Computed values

At the PBE+U level, the (001) surface of Li2CrO3 (space group C2/c) (9.3 Å film) shows a net magnetic moment μ of 0.3 Bohr magnetons per atom.